{"compound": "tetragonal Na₂CaBiH", "space_group": "P4/mmm", "method": "r2SCAN meta-GGA", "valence-band separation E_v1 − E_v2 [eV]": 0.00}
{"compound": "YZnInTe3", "space_group": "Cmcm", "method": "r²SCAN+rVV10", "valence-band separation E_v1 − E_v2 [eV]": 0.46}
{"compound": "monoclinic AcCrO₄Br", "space_group": "C2/m", "method": "r2SCAN meta-GGA", "valence-band separation E_v1 − E_v2 [eV]": 0.54}
{"compound": "triclinic C₁₃H₈ClNO₃", "space_group": "P1̄", "method": "r²SCAN+rVV10", "valence-band separation E_v1 − E_v2 [eV]": 0.07}
{"compound": "triclinic CdGa₂SeS₃", "space_group": "P1", "method": "r2SCAN meta-GGA", "valence-band separation E_v1 − E_v2 [eV]": 0.01}
{"compound": "Na5AsS4Cl2", "space_group": "Amm2", "method": "r²SCAN+rVV10", "valence-band separation E_v1 − E_v2 [eV]": 0.22}
{"compound": "rhombohedral LaCu₃S₃", "space_group": "R3̄", "method": "r2SCAN meta-GGA", "valence-band separation E_v1 − E_v2 [eV]": 0.00}
{"compound": "tetragonal Ba₃Sn₂", "space_group": "P4₃2₁2", "method": "r2SCAN meta-GGA", "valence-band separation E_v1 − E_v2 [eV]": 0.00}
{"compound": "rhombohedral Ga(OH)₃", "space_group": "R3̄", "method": "r2SCAN meta-GGA", "valence-band separation E_v1 − E_v2 [eV]": 0.00}
{"compound": "monoclinic K₂Pb₂Se₂S", "space_group": "C2/m", "method": "r²SCAN+rVV10", "valence-band separation E_v1 − E_v2 [eV]": 0.73}
{"compound": "rhombohedral K₃PbIn₃Br₈", "space_group": "R3̄m", "method": "r²SCAN+rVV10", "valence-band separation E_v1 − E_v2 [eV]": 0.00}
{"compound": "orthorhombic TlCd₂F₅", "space_group": "Cmcm", "method": "r2SCAN meta-GGA", "valence-band separation E_v1 − E_v2 [eV]": 0.00}
{"compound": "cubic Zn₄B₆O₁₂Se", "space_group": "I4̄3m", "method": "r2SCAN meta-GGA", "valence-band separation E_v1 − E_v2 [eV]": 0.00}
{"compound": "monoclinic LiSrAuS₂", "space_group": "P2/c", "method": "r2SCAN meta-GGA", "valence-band separation E_v1 − E_v2 [eV]": 0.23}
{"compound": "monoclinic KSrInAs₂", "space_group": "C2/m", "method": "r²SCAN+rVV10", "valence-band separation E_v1 − E_v2 [eV]": 0.05}
{"compound": "triclinic C₁₀H₁₂AgN₃O₆", "space_group": "P1̄", "method": "r²SCAN+rVV10", "valence-band separation E_v1 − E_v2 [eV]": 0.39}
{"compound": "Li2GeAs2", "space_group": "P21/c", "method": "r2SCAN meta-GGA", "valence-band separation E_v1 − E_v2 [eV]": 0.00}
{"compound": "orthorhombic C₄H₈Br₄O₂Sn", "space_group": "Pbcn", "method": "r²SCAN+rVV10", "valence-band separation E_v1 − E_v2 [eV]": 0.00}
{"compound": "tetragonal Rb₃PaSe₈", "space_group": "I4̄2m", "method": "r²SCAN+rVV10", "valence-band separation E_v1 − E_v2 [eV]": 0.32}
{"compound": "KBiO2", "space_group": "C2/c", "method": "r2SCAN meta-GGA", "valence-band separation E_v1 − E_v2 [eV]": 0.73}
{"compound": "orthorhombic strontium aluminate (SrAl₂O₄)", "space_group": "Pnma", "method": "r2SCAN meta-GGA", "valence-band separation E_v1 − E_v2 [eV]": 0.06}
{"compound": "monoclinic cesium diuranate (Cs₂U₂O₇)", "space_group": "C2/m", "method": "r2SCAN meta-GGA", "valence-band separation E_v1 − E_v2 [eV]": 0.38}
{"compound": "wurtzite beryllium oxide", "space_group": "P6₃mc", "method": "r2SCAN meta-GGA", "valence-band separation E_v1 − E_v2 [eV]": 0.00}
{"compound": "CaPdO3", "space_group": "P6322", "method": "r2SCAN meta-GGA", "valence-band separation E_v1 − E_v2 [eV]": 0.00}
{"compound": "Cs2SrPbCl6", "space_group": "Fm-3m", "method": "r²SCAN+rVV10", "valence-band separation E_v1 − E_v2 [eV]": 1.01}
{"compound": "monoclinic YAuOSe", "space_group": "P2₁", "method": "r2SCAN meta-GGA", "valence-band separation E_v1 − E_v2 [eV]": 0.00}
{"compound": "orthorhombic bismuth copper oxysulfide (BiCuOS)", "space_group": "C222₁", "method": "r2SCAN meta-GGA", "valence-band separation E_v1 − E_v2 [eV]": 0.00}
{"compound": "monoclinic C₇H₅Cl₂O₂Re", "space_group": "P2₁/m", "method": "r²SCAN+rVV10", "valence-band separation E_v1 − E_v2 [eV]": 0.00}
{"compound": "monoclinic Cd₄SiSe₆", "space_group": "Cc", "method": "r²SCAN+rVV10", "valence-band separation E_v1 − E_v2 [eV]": 0.00}
{"compound": "monoclinic Nb₂Se₉", "space_group": "C2/c", "method": "r²SCAN+rVV10", "valence-band separation E_v1 − E_v2 [eV]": 0.00}
{"compound": "monoclinic Tl₂HfI₄Br₂", "space_group": "C2/m", "method": "r²SCAN+rVV10", "valence-band separation E_v1 − E_v2 [eV]": 0.11}
{"compound": "(C3H5ON2)(NO3)", "space_group": "Cc", "method": "r²SCAN+rVV10", "valence-band separation E_v1 − E_v2 [eV]": 0.01}